[HSE06] tetragonal SnGeSi4 (space group I-4m2), applied [110]–[001] shear of +2.4%: computed band gap Eg = 0.82 eV
[HSE06] L10 VPt, uniaxially strained by -2% along [001]: lowest optical phonon frequency at Γ (imaginary shown as negative) = 184.0 cm-1
[PBEsol] monoclinic MgCdZn2S4 (space group Cm), biaxially strained by +2.4% in the (001) plane: ΔE vs. the undeformed cell = 6.337 meV atom⁻¹, mean in-plane normal stress in the tension-positive convention = 1.960 GPa
[rVV10] monoclinic PtV2S4Se2 (space group C2/m), in the PtNb2S4Se2 lattice: lowest optical phonon frequency at Γ (imaginary shown as negative) = 60.29 cm-1
[PET-OMat-S (machine-learned potential)] orthorhombic LaScNiCu (space group Amm2): isotropic shear modulus μ (Hill approximation) = 19.63 GPa, Young's modulus (Voigt–Reuss–Hill average) = 52.98 GPa, isotropic Poisson ratio (VRH) = 0.349, longitudinal sound speed in the polycrystalline material = 3.703 km s⁻¹, polycrystalline shear wave velocity = 1.782 km s⁻¹, Debye temperature from elastic wave velocities = 217.7 K
[QSGW] trigonal Li2H6PtO6 (space group P-3), biaxially strained by -1.5% in the (0001) plane: computed lowest direct bandgap = 6.581 eV
[r2SCAN] orthorhombic NiFe3 (space group Pmmm): electronic DOS in a window of about ±0.2 eV centered on the Fermi energy = 0.645 states/eV per atom, mean Fermi speed = 4.064 10⁵ m/s, spin polarisation near the Fermi level = -59.45 %, largest local spin magnetic moment μ_spin = 2.973 μ_B
[HSE06] monoclinic Mg4Zn2S4TeSe (space group Cm), applied [001]–[010] shear of +4.5%: average nearest-neighbour interatomic distance = 2.427 Å, minimum first-shell distance around Se = 2.480 Å, maximum first-shell bond length around selenium = 2.603 Å
[PBEsol] Zr2VIn3 (space group R-3m) (remark: without LO-TO splitting): highest phonon wavenumber at q = 0 (without LO–TO splitting) = 345 cm-1
[r2SCAN] orthorhombic SrP6 (space group Fddd): E_f = -0.18 eV atom⁻¹
[PBEsol] orthorhombic CaMg2Se2S (space group Imm2): longitudinal sound speed in the polycrystalline material = 5.571 km s⁻¹, polycrystalline shear wave velocity = 3.244 km s⁻¹, Debye temperature from elastic wave velocities = 388.0 K
[r2SCAN] rhombohedral LaSc3O6 (space group R-3) (remark: doubtful): lattice thermal conductivity in the c direction at 300 K = 3.352 W/mK
[PET-MAD-S 1.6 (machine-learned potential)] orthorhombic NbVWSi6 (space group Fmm2) (remark: without LO-TO splitting): highest phonon wavenumber at q = 0 (without LO–TO splitting) = 421 cm-1
[PBEsol] cubic sodium thioantimonate: lowest optical phonon frequency at Γ (imaginary shown as negative) = 53.96 cm-1
[DSH] tetragonal Rb2NaLiTe2 (space group P-4m2): computed band gap Eg = 3.79 eV
[r2SCAN] rhombohedral ordered AlAs0.5P0.5 (space group R3m) (remark: without LO-TO splitting): highest phonon wavenumber at q = 0 (without LO–TO splitting) = 449 cm-1
[Stillinger-Weber (force field)] tetragonal ordered Hg0.6Zn0.4Te (space group I-4m2): isotropic shear modulus μ (Hill approximation) = 16.18 GPa, Young's modulus (Voigt–Reuss–Hill average) = 43.47 GPa, single-crystal elastic constant C11 = 73.96 GPa, single-crystal elastic constant C12 = 30.03 GPa, single-crystal elastic constant C13 = 36.69 GPa, single-crystal elastic constant C33 = 61.97 GPa
[LDA] monoclinic ordered W0.5Mo0.5 (space group P2_1/m): computed band gap Eg = 0.00 eV
[r2SCAN] tetragonal CdMg4S4Se (space group I-4m2), biaxially strained by -3% in the (110) plane (remark: without LO-TO splitting): highest phonon wavenumber at q = 0 (without LO–TO splitting) = 401 cm-1
[r²SCAN+rVV10] tetragonal SrCa5Ge2O2 (space group I4/mmm): mean atomic volume = 21.4 Å³/atom
[rVV10] hexagonal PbMgSSe (space group P6_3mc), under 1 GPa pressure (remark: without LO-TO splitting): highest phonon wavenumber at q = 0 (without LO–TO splitting) = 324 cm-1
[rSCAN] Hg2Sn2Bi3As (space group C2): computed band gap Eg = 0.00 eV
[BLYP] rhombohedral VB3 (space group R-3m): E_f = -0.38 eV atom⁻¹
[PBEsol] trigonal Sn3C3Si2 (space group P3m1): electronic DOS in a window of about ±0.2 eV centered on the Fermi energy = 0.219 states/eV per atom, isotropic shear modulus μ (Hill approximation) = 49.74 GPa, Young's modulus (Voigt–Reuss–Hill average) = 130.0 GPa, single-crystal elastic constant C11 = 169.7 GPa, single-crystal elastic constant C12 = 61.38 GPa, single-crystal elastic constant C13 = 81.18 GPa